Calculations on Ca2MgPd3 [R-3m] with PBEsol yield a ρ(300 K) for 8 nm × 8 nm wire of 19.5 μΩ-cm.
With PBEsol, we obtain for Ca2Cu2I [No. 166] a ρ(300 K) for 8 nm × 8 nm wire of 26.9 μΩ-cm.
With PBEsol, we obtain for LaCeSi4 [No. 191] a ρ(300 K) for 8 nm × 8 nm wire of 34.4 μΩ-cm.
Calculations on WBe2 [Fd-3m] with PBEsol yield a ρ(300 K) for 8 nm × 8 nm wire of 35.8 μΩ-cm.
With PBEsol, we obtain for antiperovskite La3SnN a ρ(300 K) for 8 nm × 8 nm wire of 52.0 μΩ-cm.
With PBEsol, we obtain for MgIr4GaAl2 [No. 123] a ρ(300 K) for 8 nm × 8 nm wire of 14.4 μΩ-cm.
Calculations on Ni2Zn3 [No. 83] with PBEsol yield a ρ(300 K) for 8 nm × 8 nm wire of 12.5 μΩ-cm.
Calculations on Pd4CuInSi [No. 123] with PBEsol yield a ρ(300 K) for 8 nm × 8 nm wire of 19.1 μΩ-cm.
Calculations on LaPdCuSi2 [No. 119] with PBEsol yield a ρ(300 K) for 8 nm × 8 nm wire of 18.6 μΩ-cm.
With PBEsol, we obtain for Zr4InC3 [R-3m] a ρ(300 K) for 8 nm × 8 nm wire of 36.4 μΩ-cm.
Calculations on Ti2TaRu [No. 225] with PBEsol yield a ρ(300 K) for 8 nm × 8 nm wire of 27.9 μΩ-cm.
With PBEsol, we obtain for Hf2InC MAX phase [P63/mmc] a ρ(300 K) for 8 nm × 8 nm wire of 18.7 μΩ-cm.
Calculations on In2TaSe2 [R3m] with PBEsol yield a ρ(300 K) for 8 nm × 8 nm wire of 41.6 μΩ-cm.
Calculations on SrPdH3 [Pm-3m] with PBEsol yield a ρ(300 K) for 8 nm × 8 nm wire of 9.1 μΩ-cm.
With PBEsol, we obtain for YSn [No. 63] a ρ(300 K) for 8 nm × 8 nm wire of 22.3 μΩ-cm.
Calculations on Ba2Pt [No. 164] with PBEsol yield a ρ(300 K) for 8 nm × 8 nm wire of 54.4 μΩ-cm.
Calculations on ZrSiSe [No. 129] with PBEsol yield a ρ(300 K) for 8 nm × 8 nm wire of 69.4 μΩ-cm.
Calculations on Zr2PTe2 [No. 164] with PBEsol yield a ρ(300 K) for 8 nm × 8 nm wire of 49.9 μΩ-cm.
Calculations on TcOsAl2 [No. 129] with PBEsol yield a ρ(300 K) for 8 nm × 8 nm wire of 34.9 μΩ-cm.
Calculations on Pd4Cu3In [No. 229] with PBEsol yield a ρ(300 K) for 8 nm × 8 nm wire of 36.0 μΩ-cm.
Calculations on Th3Al3Si [No. 44] with PBEsol yield a ρ(300 K) for 8 nm × 8 nm wire of 42.7 μΩ-cm.
With PBEsol, we obtain for NbSiAs [No. 129] a ρ(300 K) for 8 nm × 8 nm wire of 81.0 μΩ-cm.
Calculations on ThSnSe [P4/nmm] with PBEsol yield a ρ(300 K) for 8 nm × 8 nm wire of 31.4 μΩ-cm.
Calculations on Li3Cu2P2 [No. 166] with PBEsol yield a ρ(300 K) for 8 nm × 8 nm wire of 37.1 μΩ-cm.
Calculations on Li2PtZn [No. 216] with PBEsol yield a ρ(300 K) for 8 nm × 8 nm wire of 23.8 μΩ-cm.
With PBEsol, we obtain for LiN2 [No. 194] a ρ(300 K) for 8 nm × 8 nm wire of 28.4 μΩ-cm.
With PBEsol, we obtain for LaAu2Al2 [No. 129] a ρ(300 K) for 8 nm × 8 nm wire of 35.5 μΩ-cm.
Calculations on YbNiPH [No. 129] with PBEsol yield a ρ(300 K) for 8 nm × 8 nm wire of 26.7 μΩ-cm.
With PBEsol, we obtain for PbNbSe2 [No. 187] a ρ(300 K) for 8 nm × 8 nm wire of 37.7 μΩ-cm.
With PBEsol, we obtain for PdAl2 [Fm-3m] a ρ(300 K) for 8 nm × 8 nm wire of 15.1 μΩ-cm.
Calculations on antifluorite Be2B with PBEsol yield a ρ(300 K) for 8 nm × 8 nm wire of 10.1 μΩ-cm.
Calculations on ZrGaAl2 [No. 139] with PBEsol yield a ρ(300 K) for 8 nm × 8 nm wire of 30.9 μΩ-cm.